First-principles data

## reaction H2* → 2 H* on Si-terminated IrSi(011) (axes b < a < c) precovered with 8.9 Cl per nm², 1.57 nm² cell
r2SCAN+rVV10//rev-vdW-DF2 results
remark: the same calculation in rev-vdW-DF2 missed its lab check on clean surfaces' barriers; the top lies below the separated reactants or products
energy barrier for the surface reaction from the adsorbed initial state: -0.02 eV
reverse Ea relative to isolated adsorbed products: 1.35 eV
ETS − E(gas-phase reactant): -0.27 eV

## otherwise uncovered GaP(110), reaction AsH3(g) + Cl* → AsH2* + HCl(g) (exchange with a surface group; the molecule's H atom bonds to the surface group's Cl atom, and the rest of the molecule stays on the surface) at a surface Ga atom, a neighbouring P bears H, 1.25 nm² cell
r2SCAN+rVV10 results
remark: so low a frequency is only rough
imaginary wavenumber of the transition state (lower limit): 27 cm^-1

## amorphous InGaZnO4 (a-InGaZnO4), metal atom (of those within 4 Å) whose 1s level changes most at interstitial H (charge +1)
LAK on r2SCAN geometries results
remark: such values missed their lab check, which had only other elements; a learned potential made the glass; some sites include a lasting rearrangement of the glass
mean absolute ¹¹⁵In NQCC (C_Q) for 13 sites occupied by In: 224 MHz
minimum magnitude of the ¹¹⁵In quadrupolar coupling constant C_Q over 13 In sites: 53 MHz
highest absolute value of C_Q(¹¹⁵In) across 13 sites occupied by indium: 337 MHz
variability (1 SD) in the magnitude of the ¹¹⁵In QCC (C_Q) across 13 In-occupied sites: 72 MHz
mean magnitude of the ¹¹⁵In quadrupolar coupling constant C_Q over the 6 sites coordinated by 6 O: 199 MHz

## GaN(10-10) with all outermost Ga and N atoms singly capped by F and H respectively, etch step *Ga + *NH + HF(g) + NH3(g) → *Ga-F + *NH-H + NH3(g) (HF splitting its H-F bond over Ga and NH, with NH3 as the proton's relay), 0.99 nm² cell
transition-state theory on HSE06-D3(BJ)//r2SCAN+rVV10 results
remark: not checked against measurements; a barrierless path may exist; a higher saddle may lie on the way; the products lie above the transition state; the saddle covers only a later part of the step
log₁₀ k at 25 °C (barrier crossing from the start of the path, k in s⁻¹): -11.5
log₁₀ k at 250 °C (barrier crossing from the start of the path, k in s⁻¹): -1.2
log₁₀ k at 600 °C (barrier crossing from the start of the path, k in s⁻¹): 4.3

## β-Si3N4(10-10) with 4.5 NH2/nm² and 4.5 NH/nm², band of the antisymmetric N-H stretch of NH2 bonded to Si (2 modes per cell) at the reacting site after the step N-H* + HfCl4 → N-HfCl3* + HCl, 1.3 nm² cell
r2SCAN+rVV10 results
remark: the product may have lower forms
average length of the bonds undergoing the stretching vibration: 1.010 angstrom
axial component of the bond's Cartesian interatomic force constant: 42.2 eV/Å²

## Si–N scission reaction between F⁻ and a water-solvated silicon nitride cluster (Si(OH)3-NHSiH3), 2 further explicit waters, etchant at 1 mol/L, associative path
DLPNO-CCSD(T)/CBS//B3LYP-D4 plus ωB97M-V/SMD solvation results
remark: this method missed its lab check; in ωB97M-V/SMD it lies below a neighboring minimum, so is no barrier from that side
G(TS3, H transfer) − G(isolated reactants) at 25 °C: 51.5 kJ/mol
fourth transition-state free energy with respect to infinitely separated reactants (silicon–nitrogen bond cleavage, 25 °C): 35.7 kJ/mol

## a free-standing (101) film of 6 cation layers cut from tetragonal (P42/nmc) Hf0.5Zr0.5O2, indexed on a 3.6 × 3.6 × 5.2 Å cell, Hf and Zr in alternate planes, bare, doped with 2 Lu for Hf and 1 O vacancy per 45 Å² cell, dopants in the second cation layer
LDA on r2SCAN+rVV10 geometries results
remark: the same calculation in r2SCAN+rVV10 missed its lab check; the doped film is only metastable with the dopants in the middle; includes a rearrangement of a face with the dopants in the middle
segregation energy per Lu atom from the film center, negative if favored: -0.516 eV per Lu

## amorphous phase of In-Ga-Zn-O with 4:1:1 cation stoichiometry, O atom (of a hydroxyl; neighbours In at 2.16 Å (which has 6 O), In at 2.23 Å (5 O), In at 2.51 Å (6 O); H at 0.988 Å; 0.99 Å from the defect) at interstitial H (charge +1; as a hydroxyl; nearest metals Ga at 2.6 Å, In at 2.6 Å, In at 2.8 Å, In at 3.0 Å and In at 3.3 Å)
r2SCAN with half a core hole results
remark: such values missed their lab check; a learned potential made the glass; the structure isn't a minimum in HSE06; includes a lasting rearrangement of the glass
O K-edge absorption onset shift relative to the same atom without the defect: 1.04 eV
O K-edge XAS spectral centroid relative to that of the same atom in the absence of the defect: 1.29 eV

## PH3 adsorbed at the bare (110) facet of RuO2, coverage 0.85 per nm², intact
rev-vdW-DF2 results
remark: the same calculation in r2SCAN+rVV10 missed its lab check; at best metastable, as a reacted form is lower in r2SCAN+rVV10
adsorption energy E_ads (negative = exothermic): -1.59 eV

## hexagonal lanthana, Cu substitutional on La (Cu_La), charge +2, spin 1, about C1 symmetry, nucleus: La with 7 O at 2.33 to 2.77 Å, 2.75 Å from the atom with the most spin
r2SCAN on HSE06 geometries results
remark: a lower, rearranged state exists
spin-up minus spin-down electron count in the atom's Voronoi cell: -0.012 electrons

## HfN (Fm-3m), dissolved V, rich limits set by the pure elements or spontaneous vacancies, ignoring other compounds
RPBE on r2SCAN geometries results
remark: the same calculation in r2SCAN missed its lab check
activation energy for Hf-vacancy-mediated diffusion at equilibrium under Hf-rich conditions, referenced to the most stable site: 4.16 eV
activation energy for Hf-vacancy-mediated diffusion at equilibrium under N-rich conditions, referenced to the most stable site: 3.39 eV

## MgO (Fm-3m), B on Mg's site next to Sc on Mg's site, charge 0, atom: B with 2 O at 1.47 to 1.50 Å and 2 Mg at 2.51 to 2.53 Å, part of the defect
HSE06 ΔSCF on r2SCAN geometries results
remark: such values missed their lab check, which had only other elements
B 1s binding energy minus that of boron substituting for magnesium in charge state +1: -3.67 eV

## amorphous phase of In-Ga-Zn-O with 3:2:1 cation stoichiometry, In atom (neighbours O at 2.12, 2.13, 2.13, 2.17 and 2.18 Å; nearest metal Zn at 2.99 Å; 2.37 Å from the defect) at an O vacancy (charge +2; the missing O was bonded to 2 In and 1 Ga; nearest metals Ga at 2.1 Å, In at 2.4 Å, In at 2.4 Å, In at 3.5 Å and Ga at 3.7 Å)
LAK on r2SCAN geometries results
remark: such values missed their lab check, which had only other elements; a learned potential made the glass
¹¹⁵In quadrupolar coupling constant C_Q: 181 MHz
asymmetry parameter η of the electric field gradient tensor: 0.66

## amorphous phase of In-Ga-Zn-O with 1:3:2 cation stoichiometry, Zn atom (bonded to 4 O; 2.58 Å from the defect) at interstitial H (charge -1; as a hydroxyl; nearest metals Zn at 2.6 Å, Zn at 2.7 Å, Ga at 2.7 Å, In at 2.8 Å and Ga at 2.9 Å)
LAK on r2SCAN geometries results
remark: such values missed their lab check; a learned potential made the glass; metals trap two of the electrons, and in HSE06 such forms are almost never as stable as charge +1
⁶⁷Zn NQCC (C_Q): 29.9 MHz

## amorphous Ga-Zn-O with Ga:Zn = 1:1, Ga atom (bonded to 4 O; 2.89 Å from the defect) at an O vacancy (charge +2; the missing O was bonded to 2 Ga and 1 Zn; nearest metals Zn at 1.5 Å, Ga at 2.1 Å, Ga at 2.9 Å, Zn at 3.1 Å and Ga at 3.3 Å)
HSE06 on r2SCAN geometries results
remark: such values missed their lab check; a learned potential made the glass; includes a lasting rearrangement of the glass
⁷¹Ga quadrupolar coupling constant C_Q: -18.5 MHz

## dimerized Si(100) (2×1) fully covered by NH2/H pairs, one per dimer, with the NH2 groups in line along one side of the row, surface Si atom (bonded to 2 Si, and to F and N of the adsorbate; 3.0 Å below the adsorbate-free surface's top heavy atom) beside reacted NF3 (split into N (on Si) and 3 × F (on Si)), coverage 0.85 per nm²
PBEsol ΔSCF on r2SCAN+rVV10 geometries results
remark: other products may be lower
Si 2p3/2 core-level binding energy (CLBE, from the surface's pre-adsorption vacuum level, aligned to one measured peak): 104.96 eV
Si 2p3/2 binding energy shift relative to the substrate peak: 1.57 eV

## substitutional Al on the Ti site at the Σ5 (310)/[001] STGB of rock-salt TiN, one solute atom per 0.57 nm²
DFT (PBEsol) results
remark: not checked against measurements
Rice-Wang ΔW_sep per solute, most favorable free-surface site on either side of the fracture (< 0 embrittling): 0.03 eV

## monoclinic zirconium dioxide (P21/c), Si-Y pair (Si_Zr–Y_Zr), charge -1, atom: O with 1 Si at 1.64 Å, 1 Zr at 2.25 Å and 1 Y at 2.35 Å, 1.6 Å from the defect
PBEsol ΔSCF on r2SCAN geometries results
remark: such values missed their lab check
O 1s BE shift referenced to the same crystallographic site in the pristine host: 0.44 eV
O 1s core-level binding energy shift relative to the average over O sites in the perfect crystal: 0.22 eV

## CH3I adsorbed on Si-terminated HfSi(210) (axes b < c < a)
RPBE//rev-vdW-DF2 results
remark: the same calculation in rev-vdW-DF2 missed its lab check
E_ads (negative if bound): -0.41 eV
formation energy (gas-phase references: CH4, HI, H2): 0.32 eV

## hafnon (hafnium orthosilicate), La-La pair (La_Hf–La_Hf), charge -1, spin 1/2, about C2h symmetry
PBEsol on HSE06 geometries results
total net spin on hafnium atoms: -0.01 electrons
total net spin on lanthanum atoms: 0.03 electrons
total net spin on oxygen atoms: 0.98 electrons
total net spin on silicon atoms: -0.01 electrons

## orthorhombic Hf0.5Zr0.5O2 between TiN(111) electrodes with 5.6 more O per nm², N atom (bonded to 6 Ti at 2.15 to 2.17 Å; 3.0 Å from the defect's centre; 3.5 Å into the electrode from the electrode's outer plane that the polarization points away from) at O on N's site (3.5 Å into the electrode from the electrode's outer plane that the polarization points towards) in a stack
r2SCAN ΔSCF results
remark: atoms' shifts narrowly missed their lab check; one small model of the interface; the oxide has a head-to-head domain wall
ΔBE (N 1s, same atom, with defect minus without): 0.06 eV

## Ru(chd)(CO)3 adsorbed on Ru(10-15) precovered with 5.9 CO per nm², 1.69 nm² cell, chd: 1,3-cyclohexadiene
rev-vdW-DF2 results
remark: this method missed its lab check on clean surfaces; an adsorbed state may be short-lived; it may split as it lands; it binds differently on the clean surface
ΔΔE_ads vs. clean surface (positive = weaker binding): 0.51 eV

## a Si dangling bond (backed by two Si and one Ge) near the interface of SiO2 on Si0.75Ge0.25(110) strained to Si, 0.8 Å into the Si0.75Ge0.25 from interface 2, total charge 0, reaction: Si• + HF → Si-F + H
HISS + transition-state theory with a kT/h prefactor results
remark: one path at one site in one model; the released atom ends up bonded, not free; not checked against measurements
log10(kf/s⁻¹) with zero-point energy correction at 125 °C: -4.2
log10(kf/s⁻¹) with zero-point energy correction at 400 °C: 3.0
decadic logarithm of the ZPVE-corrected rate constant of the reverse reaction in s⁻¹ at 125 °C: -3.7
decadic logarithm of the ZPVE-corrected rate constant of the reverse reaction in s⁻¹ at 400 °C: 3.3

## zinc-blende-type GaN alloyed with Li and P at cation fractions of 4.17% and 4.17%, respectively, stress-free, one quasi-random Ga44Li2P2N48 cell
r2SCAN+rVV10 results
remark: not checked against measurements
total energy relative to the wurtzite structure: 37.8 meV per formula unit